DFT results

r2SCAN on HSE06 geometries predicts that interstitial O in HfO2 (Pca21) (charge -1, spin 1/2, about C1 symmetry, nucleus: O with 1 O at 2.00 Å and 4 Hf at 2.07 to 2.88 Å, part of the defect and with the most spin) (remark: this charge is never the stable one; the electron may be partly the host's own) has a ¹⁷O quadrupole coupling constant of -7.66 MHz and a Voronoi atomic spin population ρ of 0.522 electrons.